Calculated properties

We ran r2SCAN on SnIrF$_{6}$ [R$\bar{3}$] and found that its mean atomic volume is 14 Å³ per atom.
When Ag$_{10}$PtAu [Fmmm] is calculated with MACE-MPA-0 (machine-learned potential), the mean atomic volume is 18 Å³ per atom.
We ran r2SCAN+SOC on Y$_{2}$PdAg [P4/mmm] and found that its mean atomic volume is 23 Å³ per atom.
When Zr2Sn [I4/mmm] is calculated with LDA, the mean atomic volume is 21 Å³ per atom.
When Cs$_{2}$Ag$_{2}$HfSe$_{2}$S$_{2}$ [C2] is calculated with r2SCAN, the mean atomic volume is 31 Å³ per atom.
We ran PBEsol on Sr$_{2}$SSe [R3m] and found that its mean atomic volume is 28 Å³ per atom.
When Y3PSe2 [C2/m] is calculated with N12, the mean atomic volume is 22 Å³ per atom.
When MgCu$_{2}$GeSe$_{3}$Te [Cm] is calculated with HSEsol+SOC, the mean atomic volume is 23 Å³ per atom.